Formula  Symmetry  Case  Theory  Remark  Gallium-69 contact hyperfine constant [MHz]  b(⁶⁹Ga) (axial hf term, A∥ = a + 2b) [MHz]
wurtzite GaN  P63mc  O on N's site next to interstitial F, charge +1, spin 1/2, about C1 symmetry, nucleus: Ga with 4 N at 1.94 Å, 1.94 Å from the atom with the most spin  PBEsol on HSE06 geometries  this charge is never the stable one; the isotropic part lacks core polarization  -71.9  -1.59
monoclinic InGaZnO4  P2/m, No. 10  Li_Zn–H_i center, Ga and Zn ordered in rows, charge +1, spin 1/2, about C1 symmetry, nucleus: Ga with 5 O at 1.85 to 2.10 Å, 1.98 Å from the atom with the most spin  r2SCAN on HSE06 geometries  the isotropic part lacks core polarization; in a test radical the isotropic part was over 25% off the all-electron value  -53.9  -1.06